First-principles data

* Ga2InB2As5 (R3m): DFT-r2SCAN (remark: without LO-TO splitting) ω_max(Γ) 635 cm⁻¹
* Y2SiS (R-3m): HSEsol (remark: without LO-TO splitting) ω_max(Γ) 339 cm⁻¹